Calculated properties

GaAlP2 in P3m1, at 0.5 GPa by PBE (remark: without LO-TO splitting) => top zone-centre optical mode 428 1/cm
hexagonal WReS2Se2 in No. 187, +2.25% equibiaxial strain in (0001), other strain components zero by r²SCAN+rVV10 => calculated band gap E_g 0.00 eV